With GGA-PBEsol, we obtain for Cd6HgS7 (R3m, No. 160) a harmonic mean of the directional hole effective masses of 0.264 m0.
Calculations on SrMg5P4 (P-3m1, No. 164) with HSE06 hybrid DFT yield a calculated E_gap of 1.91 eV.
With PET-OMat-S (machine-learned potential), we obtain for Co6PtPd (Fm-3m, No. 225) a V/N of 12.2 Å3/atom.
Calculations on TaNiGa2 (P4/mmm, No. 123) with PET-OMat-S (machine-learned potential) yield a K0 of 152 GPa.
With HSE06 hybrid DFT, we obtain for Mg2ZnCdO4 (P1, No. 1) (P1-ordered) (remark: doubtful: it includes the strain energy of another functional's geometry) an energy relative to the C2/m ordering of 2.153 meV atom⁻¹.
With r2SCAN meta-GGA, we obtain for CsRb2CdF5 (Immm, No. 71) (-2.25% biaxial (100) strain at constant perpendicular cell length) an electron band mass of 0.49 m0.
Calculations on ordered In0.25Ga0.75N (R3m, No. 160) with PET-OMAD-S (machine-learned potential) yield an elastic stiffness coefficient c44 of 67.52 GPa, a ν (Hill average) of 0.286, a HV (empirical estimate) of 12.25 GPa, a longitudinal sound speed in the polycrystalline material of 6.516 km s⁻¹, a shear sound speed (polycrystalline) of 3.568 km s⁻¹ and a Debye temperature from elastic constants of 512.0 K.
With r2SCAN meta-GGA, we obtain for Cr2Mo5 (C2/m, No. 12) a calculated density of 9.553 g/cc, an average nearest-neighbor distance of 2.638 Å, an a of 9.709 Å, a lattice constant b of 3.072 Å, a c of 6.876 Å and a conventional unit-cell parameter β of 98.26 °.